DFT results

Formula & Symmetry & Theory & Onset energy of strong light absorption (abs. coeff. 10/μm) [eV] & R(589 nm) [%] & Real part of the complex refractive index at 589 nm & Optical extinction coefficient at a wavelength of 589 nm & Real part of the complex refractive index at 193 nm & Optical extinction coefficient at a wavelength of 193 nm \\
\hline
Cu2GaAsSe4 & I-4 & DFT (r2SCAN) & 1.228 & 41.27 & 3.278 & 2.006 & 1.633 & 2.000 \\